Calculations on the rhodium niobium selenide RhNb9Se20 (space group P-1) with r2SCAN+rVV10 yield a density of 6.26 g/cm³, an energy above competing phases of 52 meV/atom, a cohesive energy of 4.94 eV/atom and a states at Fermi level of 0.34 per eV per atom.

With r2SCAN, we obtain for Sc15IrGe32 (space group Cm) a density of 6.05 g/cm³, an energy above competing phases of 69 meV/atom, a cohesive energy of 4.51 eV/atom and a states at Fermi level of 0.35 per eV per atom.